Simulation summary

gas-phase reaction InH2(OMe) → InH3 + HCHO by r2SCAN-D4//PBE0-D3(BJ) (remark: not checked against measurements; the saddle lies below the separated products) -> ΔH‡ (298 K), one step 111.9 kJ mol⁻¹
gas-phase oxidative addition Ir(EtCp) + H2O → IrH(EtCp)(OH) by r2SCAN-D4//ωB97X-D3(BJ) (remark: the same calculation in ωB97M-V missed its lab check on activation energies; strong spin-orbit coupling is left out) -> activation enthalpy ΔH‡ at 298 K for the triplet pathway from isolated reactants -59.5 kJ mol⁻¹
WF6 + HN(CH3)2 → W(N(CH3)2)F5 + HF (protonolysis, gas phase) by ωB97M-V//ωB97X-D3(BJ) (remark: this method missed its lab check on activation energies) -> Δ‡H at 298 K (singlet PES, referenced to separated reactants) 83.3 kJ mol⁻¹
gas-phase reaction IrCp(chd) + H2 → IrH(chd) + CpH, chd: 1,3-cyclohexadiene by ωB97M-V//PBE0-D3(BJ) (remark: not checked against measurements; the saddle lies below the separated products; oxidative addition wasn't searched) -> ΔH‡ (298 K), one step, relative to separated reactants 159.9 kJ mol⁻¹, one-step Gibbs free energy barrier at 298 K and 1 bar relative to the separated reactants 191 kJ mol⁻¹, one-step Gibbs free energy barrier at 500 K and 1 bar relative to the separated reactants 214 kJ mol⁻¹, one-step Gibbs free energy barrier at 700 K and 1 bar relative to the separated reactants 237 kJ mol⁻¹